Simulation summary

compound & space group & functional & result \\
\hline
SnGa₄Ag & #12 & r2SCAN & EFG Vzz (Ag) 2.91 ×10²¹ V/m²; asymmetry parameter of the electric field gradient at Ag 0.80; EFG Vzz (Sn) -6.20 ×10²¹ V/m²; asymmetry parameter of the electric field gradient at Sn 0.67 \\
YCa₃ & #166 & r2SCAN & EFG Vzz (Y) 3.03 ×10²¹ V/m²; asymmetry parameter of the electric field gradient at Y 0.00 \\